Calculated properties

InSnTe2 in R-3m was studied in rev-vdW-DF2, where its formation energy per atom equals -0.29 eV per atom.

Within r²SCAN, Na2 S2 Y1 in P$\bar{3}$m1, no. 164 is found to have a formation energy per atom of -1.69 eV per atom.

Within HSE, w-AlN is found to have a formation energy per atom of -1.51 eV per atom. Measurements on AlN (P63mc) find a formation enthalpy of -318 kJ/mol (hexagonal, 298 K).

Within r2SCAN+rVV10, ZnB4N4 in P-3m1 is found to have a formation energy per atom of -1.21 eV per atom.